{"formula": "isolated Al adatom on Ag(111) under 1.5% biaxial tensile strain", "xc": "transition-state theory on r²SCAN+rVV10", "remark": "not checked against measurements; only a scale, as the barrier is under 3 kT", "hopping rate per path in the easiest direction at 25 °C [s⁻¹]": 2.7e+11, "hopping rate per path in the easiest direction at 100 °C [s⁻¹]": 4.3e+11, "hopping rate per path in the easiest direction at 250 °C [s⁻¹]": 7.2e+11, "hopping rate per path in the easiest direction at 400 °C [s⁻¹]": 9.7e+11}
{"formula": "a single Ir adatom on Al(111) under 1.5% of biaxial compression", "xc": "transition-state theory on r²SCAN+rVV10", "remark": "not checked against measurements; the prefactor is assumed, and may be tenfold off", "hopping rate per path in the easiest direction at 25 °C [s⁻¹]": 2.6e+09, "hopping rate per path in the easiest direction at 100 °C [s⁻¹]": 1.5e+10, "hopping rate per path in the easiest direction at 250 °C [s⁻¹]": 1.3e+11, "hopping rate per path in the easiest direction at 400 °C [s⁻¹]": 4.5e+11}